Ca2ZrS4 in Pbam, at 300 K by DFT-r2SCAN → phonon frequency below which 50% of the heat is carried for a grain size of 100 nm 81 1/cm, phonon frequency below which 90% of the heat is carried for a grain size of 100 nm 207 1/cm
AuPS2 in No. 6, 300 K by r2SCAN+rVV10 → median group velocity of heat-carrying phonons along the direction of lowest thermal conductivity 1.1 km/s, median lifetime of phonons carrying heat along the worst-conducting direction 83 ps
PdAlCrO6 in P42nm by DFT-r2SCAN → magnetic moment 0.0 Bohr magnetons per atom
dithallium carbonate in No. 12, negative charge carriers (e⁻) by HSE06 with spin–orbit coupling → thermopower at 900 K for a doping level of 1e+18 cm⁻³ -651 μV K⁻¹, thermopower at 900 K for a doping level of 1e+19 cm⁻³ -453 μV K⁻¹, thermopower at 900 K for a doping level of 1e+20 cm⁻³ -262 μV K⁻¹, thermopower at 900 K for a doping level of 1e+21 cm⁻³ -110 μV K⁻¹